r2SCAN meta-GGA predicts that Y4NiAl in F-43m has a ΔEf of -0.3 eV/atom.

r2SCAN+rVV10 predicts that La6As2Te3Se in C2/m has a ΔEf of -2.0 eV/atom.

r2SCAN meta-GGA predicts that Zr3NiBi in P21/m has a ΔEf of -0.4 eV/atom.

r2SCAN meta-GGA predicts that TiCoGa in P-62m has a ΔEf of -0.5 eV/atom.

r2SCAN meta-GGA gives La8Au2Ga in C2/m a ΔEf of -0.5 eV/atom.

r2SCAN+U predicts that MnVO3 in P-1 has a ΔEf of -2.3 eV/atom.

r2SCAN meta-GGA predicts that Sr8Au2Zn in C2/m has a ΔEf of -0.3 eV/atom.

r2SCAN meta-GGA gives Rh2NiSb in I4/mmm a ΔEf of -0.3 eV/atom.

r2SCAN meta-GGA predicts that VZn3Ga3 in R-3m has a ΔEf of -0.1 eV/atom.

r2SCAN meta-GGA gives MgCu2Ga in P63/mmc a ΔEf of -0.2 eV/atom.

r2SCAN+rVV10 gives K2SiSeS2 in C2/m a ΔEf of -1.3 eV/atom.

r2SCAN+rVV10 gives CaYCuTeSe2 in Cmcm a ΔEf of -1.6 eV/atom.

r2SCAN+U predicts that CoGaO3 in R-3 has a ΔEf of -1.6 eV/atom.

r2SCAN meta-GGA predicts that CsZrF5 in P4/mmm has a ΔEf of -3.8 eV/atom.

r2SCAN meta-GGA predicts that Sr2AgF8 in Immm has a ΔEf of -2.7 eV/atom.

r2SCAN meta-GGA gives BaAuAl6 in P4/mmm a ΔEf of -0.3 eV/atom.